| crystal | symmetry | case | method | remark | γ_surf [J m⁻²] |
|---|---|---|---|---|---|
| FeIr2Ni8 | C2/m | (100) surface, 12.3 Å film | HISS | doubtful: it includes the strain energy of another functional's geometry | 2.01 |
| Ir2Nb | I41/amd, tetragonal | (101) face, 7.7 Å film | r²SCAN | - | 3.16 |